Simulation summary

B1 LaS
functional: DFT (PBEsol)
D_calc: 5.792 g/cm^3
mean distance to the closest neighbouring atom: 2.905 Å
a-axis lattice constant: 5.809 Å
average distance from the S site to its 6 nearest neighbors: 2.905 Å
experimental value: density = 5.75 g/cm³ (cubic), a = 5.852 Å (fcc)

Ag3Fe [Pmm2]
functional: PET-OMat-S (machine-learned potential)
formation energy from the elements: 0.29 eV atom⁻¹